Computed values

HfO4Zr [Pc], hydrogen–titanium defect pair (H_i–Ti_Hf), polar orthorhombic phase, Hf and Zr in alternate (001) planes, charge -3, spin 1, about C1 symmetry, nucleus: Hf with 7 O at 2.04 to 2.28 Å, 3.53 Å from the atom with the most spin
functional: HSE06
remark: hardly checked against measurements for such a metal; the isotropic part lacks core polarization
principal component of A(¹⁷⁷Hf) with the smallest absolute value: 2.15 MHz
intermediate-magnitude principal value of the ¹⁷⁷Hf hyperfine tensor: 2.33 MHz
hafnium-177 hyperfine interaction tensor eigenvalue farthest from zero: 2.64 MHz

monoclinic HfO2, nitrogen–titanium defect pair (N_i–Ti_Hf), charge 0, spin 1/2, about C1 symmetry, nucleus: Hf with 7 O at 2.05 to 2.54 Å and 1 N at 2.45 Å, 2.45 Å from the atom with the most spin
functional: HSE06
remark: hardly checked against measurements for such a metal; this charge is never the stable one; the isotropic part lacks core polarization
principal component of A(¹⁷⁷Hf) with the smallest absolute value: 2.20 MHz
intermediate-magnitude principal value of the ¹⁷⁷Hf hyperfine tensor: 3.11 MHz
hafnium-177 hyperfine interaction tensor eigenvalue farthest from zero: 9.46 MHz